* unsupported 7-cation-layer ZrO2 (001) slab cleaved from the tetragonal P42/nmc phase, indexed on a 3.6 × 3.6 × 5.2 Å cell, bare: r2SCAN+rVV10 (remark: not checked against measurements; the k-mesh can miss a band edge) IP (average of both sides) 7.60 eV, mean electron affinity of the two faces 3.70 eV, computed electronic band gap (counting any surface states) 3.90 eV